Calculated properties

* clean Cu(111), surface Cu atom (bonded to 9 Cu, and to Cl of the adsorbate; 0.2 Å above the adsorbate-free surface's top heavy atom; one of 3 alike) beside intact adsorbed InCl3, coverage 1.14 per nm²: r2SCAN+rVV10 (remark: at best metastable, as a reacted form is lower) minimum Cu–Cu bond length 2.52 Å, longest Cu–Cu bond length 2.66 Å, r(Cu_surf–Cl_ads) 2.53 Å